delafossite AgAlO2 in R-3m, #166, (0001) biaxial strain, ε = +0.8%
functional: rVV10
ΔE vs. the undeformed cell: 1.383 meV/atom
mean biaxial stress (tension positive): 2.695 GPa

CuMoO4-III, (010) biaxial strain, ε = -1.5%
functional: PET-OMat-S (machine-learned potential)
remark: not the ground state
ΔE vs. the undeformed cell: 2.701 meV/atom
mean biaxial stress (tension positive): -2.526 GPa

WN2 in P-6m2, #187, (10-10) biaxial strain, ε = +1.2%
functional: WC
ΔE vs. the undeformed cell: 7.200 meV/atom
mean biaxial stress (tension positive): 10.10 GPa

MnFe2Co3 in P4/mmm, +1.2% biaxial strain in the (110) plane
functional: MEAM (force field)
ΔE vs. the undeformed cell: 3.809 meV/atom
mean biaxial stress (tension positive): 4.284 GPa

Sc2YAl2N5 in R3m, -1.5% biaxial strain in the (0001) plane
functional: PBEsol
ΔE vs. the undeformed cell: 7.593 meV/atom
mean biaxial stress (tension positive): -7.816 GPa

wurtzite InP, (11-20) biaxial strain, ε = -1.6%
functional: r2SCAN
ΔE vs. the undeformed cell: 5.405 meV/atom
mean biaxial stress (tension positive): -2.095 GPa

moganite (SiO2), +1.5% biaxial strain parallel to (010), zero out-of-plane strain
functional: SCAN+rVV10
ΔE vs. the undeformed cell: 1.137 meV/atom
mean biaxial stress (tension positive): 1.391 GPa

NiZrF6 in Fm-3m, #225, (001) biaxial strain, ε = -0.75%
functional: PET-OMat-S (machine-learned potential)
ΔE vs. the undeformed cell: 1.287 meV/atom
mean biaxial stress (tension positive): -1.710 GPa

Ga3BP4 in R3m, +2% uniaxial strain along [0001], other dimensions held
functional: BEEF-vdW
ΔE vs. the undeformed cell: 4.655 meV/atom
uniaxial tensile stress (negative in compression): 3.922 GPa

RbMg4P2As in P4/mmm, +1.2% uniaxial strain along [100]
functional: PET-OMat-S+D3(BJ) (machine-learned potential)
ΔE vs. the undeformed cell: 0.905 meV/atom
uniaxial tensile stress (negative in compression): 1.030 GPa

In2NP in P3m1, #156, (0001) biaxial strain, ε = +1.5%
functional: SevenNet-0+D3(BJ) (machine-learned potential)
ΔE vs. the undeformed cell: 3.310 meV/atom
mean biaxial stress (tension positive): 1.713 GPa

AlN in F-43m, #216, +3% [001] uniaxial strain
functional: r2SCAN
ΔE vs. the undeformed cell: 5.972 meV/atom
uniaxial tensile stress (negative in compression): 6.543 GPa

Ag2Zn in I4/mmm, #139, (100) biaxial strain, ε = -1.2%
functional: MACE-MPA-0 (machine-learned potential)
ΔE vs. the undeformed cell: 1.462 meV/atom
mean biaxial stress (tension positive): -1.210 GPa

FrCdCl3 in Pm-3m, +2.25% shear strain between [110] and [001]
functional: SG4
ΔE vs. the undeformed cell: 0.633 meV/atom
shearing stress (τ): 0.316 GPa

ordered Mg0.25Cd0.5Hg0.25S in I-42m, #121, (001) biaxial strain, ε = +0.5%
functional: mBEEF
ΔE vs. the undeformed cell: 0.130 meV/atom
mean biaxial stress (tension positive): 0.268 GPa

ordered Zn0.5Hg0.5TiO3 in R3, #146, -1.2% [0001] uniaxial strain
functional: r2SCAN
ΔE vs. the undeformed cell: 0.859 meV/atom
uniaxial tensile stress (negative in compression): -2.053 GPa

Mg4Cd2TeSe5 in P1, #1, +2% [001] uniaxial strain
functional: r2SCAN
ΔE vs. the undeformed cell: 1.628 meV/atom
uniaxial tensile stress (negative in compression): 0.941 GPa

kesterite Ag2ZnSiS4, +1.6% [110] uniaxial strain
functional: r2SCAN
ΔE vs. the undeformed cell: 0.993 meV/atom
uniaxial tensile stress (negative in compression): 0.954 GPa

Ca2ZnNi2 in Immm, #71, +1.6% biaxial strain parallel to (100), zero out-of-plane strain
functional: SevenNet-l3i5 (machine-learned potential)
ΔE vs. the undeformed cell: 3.716 meV/atom
mean biaxial stress (tension positive): 1.830 GPa

hexagonal InN, sheared by +4.5% between the [1-100] and [0001] axes
functional: PBEsol
ΔE vs. the undeformed cell: 4.625 meV/atom
shearing stress (τ): 2.141 GPa

Sr2PtAl in R3m, #160, +2% [11-20] uniaxial strain
functional: HISS
remark: doubtful
ΔE vs. the undeformed cell: 1.608 meV/atom

gray tin (Sn), -3% [110] uniaxial strain
functional: GFN1-xTB (tight binding)
ΔE vs. the undeformed cell: 5.556 meV/atom
uniaxial tensile stress (negative in compression): -1.712 GPa

AlNbO4 in Pnc2, +0.8% uniaxial strain along [100]
functional: PBEsol
ΔE vs. the undeformed cell: 0.614 meV/atom
uniaxial tensile stress (negative in compression): 2.451 GPa

ordered Sc0.6Ga0.2Al0.2N in R3m, #160, -1.5% [0001] uniaxial strain
functional: r2SCAN
ΔE vs. the undeformed cell: 2.519 meV/atom
uniaxial tensile stress (negative in compression): -4.100 GPa